formula & symmetry & case & theory & remark & E_form [eV] \\
\hline
Ni2InSn & Pmm2 & neutral Sn vacancy (site 2 of 3), 24-atom cell, from the pure elements & HSE06 & doubtful: it includes the strain energy of another functional's geometry & 2.92 \\
Ga7AlP8 & Pm & neutral Ga vacancy defect (site 1 of 5), 32-atom simulation cell, with respect to the elemental phases & r²SCAN & - & 4.79 \\
In3Ga5P2Sb6 & Pmm2 & neutral Ga on the Sb site (site 3 of 6), 32-atom simulation cell, with respect to the elemental phases & HSE06 & doubtful: it includes the strain energy of another functional's geometry & 1.33 \\
NbV4In & F-43m & neutral In vacancy, 24-atom cell, from the pure elements & r2SCAN-L & - & 4.22 \\
Ta2W2S3Se5 & Pm & neutral Ta vacancy defect (site 1 of 2), 24-atom simulation cell, with respect to the elemental phases & r2SCAN+SOC & doubtful: it includes the strain energy of another functional's geometry & 4.42 \\
U3Ru2NiAl3 & P31m & neutral H interstitial, 27-atom cell, from the pure elements & LDA & - & -0.36 \\
Fe4AlSi3 & P4/mmm & neutral Si vacancy defect (site 2 of 3), 32-atom simulation cell, with respect to the elemental phases & PBEsol & - & 4.00 \\
Y3Al4Ge2 & P31m & neutral Al on the Ge site, 27-atom simulation cell, with respect to the elemental phases & BEEF-vdW & doubtful: it includes the strain energy of another functional's geometry & 0.66 \\
CaCuZnAl & R3m & neutral Ca on the Al site, 32-atom simulation cell, with respect to the elemental phases & LDA & - & 1.72 \\
Hf4ZrS8Te2 & - & neutral Zr-on-Hf antisite (5-fold site) in a sheet, 30-atom cell, from the pure elements & PBEsol & - & -0.02 \\
Ca4SnP & P4/mmm & neutral Ca on the Sn site, 24-atom simulation cell, with respect to the elemental phases & HSE06 & doubtful: it includes the strain energy of another functional's geometry & 5.64 \\
Mg3In2SnO8 & Cm & neutral O vacancy defect (site 5 of 8), 28-atom simulation cell, with respect to the elemental phases & HSE06 & doubtful: it includes the strain energy of another functional's geometry & 4.52 \\
GaAl6P6As & R3m & neutral Ga on the Al site (site 5 of 6), 42-atom simulation cell, with respect to the elemental phases & LDA & doubtful: it includes the strain energy of another functional's geometry & 0.44 \\
ScZrP2 & R-3m & neutral N interstitial, 52-atom simulation cell, with respect to the elemental phases & mBEEF & doubtful: it includes the strain energy of another functional's geometry & 1.03 \\
CsYCdBr6 & P312 & neutral Li interstitial, 27-atom simulation cell, with respect to the elemental phases & TPSS & doubtful: it includes the strain energy of another functional's geometry & -0.27 \\
In8TeS2Se5 & P3m1 & neutral In vacancy defect (site 7 of 8), 48-atom simulation cell, with respect to the elemental phases & r2SCAN+rVV10+SOC & doubtful: it includes the strain energy of another functional's geometry & 3.18 \\
Ga8As3Sb5 & Pm & neutral Sb vacancy defect (site 1 of 5), 32-atom simulation cell, with respect to the elemental phases & LDA & doubtful: it includes the strain energy of another functional's geometry & 2.75 \\
K3InCl6 & R-3 & neutral Cl vacancy defect, 30-atom simulation cell, with respect to the elemental phases & PBEsol & - & 2.88 \\
UAl3 & Pm-3m & neutral H interstitial, 32-atom cell, U-rich & r²SCAN & doubtful: it includes the strain energy of another functional's geometry & 0.15 \\
Nb7Mo5 & Cmmm & neutral Mo vacancy defect (next to 8 Nb), supercell of 24 atoms, under molybdenum-rich conditions & PET-MAD-S 1.6 (machine-learned potential) & - & 2.52 \\
LaPd6Cu6 & C2/m & neutral Pd vacancy (site 3 of 3), 26-atom cell, from the pure elements & HSE06 & doubtful: it includes the strain energy of another functional's geometry & 1.72 \\
HgMgTe2 & R3m & neutral Te-on-Hg antisite, 28-atom cell, from the pure elements & PET-OMat-S (machine-learned potential) & - & 1.35 \\
Pt7Ag5 & C2/m & neutral Pt vacancy defect (next to 6 Ag and 6 Pt), supercell of 36 atoms, under silver-rich conditions & r2SCAN+rVV10 & - & 1.75 \\
La2Zn5Sn & P21/m & neutral Zn-on-Sn antisite, 32-atom cell, from the pure elements & r²SCAN & - & 1.30 \\
Ga2Al4P3Sb3 & Pm & neutral Cu interstitial, 48-atom simulation cell, with respect to the elemental phases & PBEsol & doubtful & 1.25 \\
InGa6AlP8 & P1 & neutral P vacancy defect (site 6 of 8), 32-atom simulation cell, with respect to the elemental phases & LDA & doubtful: it includes the strain energy of another functional's geometry & 2.21 \\
Y6PdBi2 & P31m & neutral Bi self-interstitial, 27-atom simulation cell, with respect to the elemental phases & r2SCAN-L & doubtful: it includes the strain energy of another functional's geometry & 0.00 \\
Ac2MnO2Se2 & P-1 & neutral Se self-interstitial, 28-atom simulation cell, with respect to the elemental phases & r²SCAN & - & 1.52 \\
IrRh7 & Fm-3m & neutral Ir vacancy defect, supercell of 32 atoms, under rhodium-rich conditions & PBEsol & - & 1.84 \\
LaIrAs2 & R-3m & neutral Ir vacancy, 32-atom cell, from the pure elements & r²SCAN & - & 3.09 \\
In4Se3S & Pm & neutral S vacancy, 32-atom cell, from the pure elements & rVV10 & - & 2.42 \\
Ga6PAs2Sb3 & Cm & neutral P on the Ga site (next to 2 As and 2 Sb), 36-atom simulation cell, with respect to the elemental phases & HSE06 & doubtful: it includes the strain energy of another functional's geometry & 2.50 \\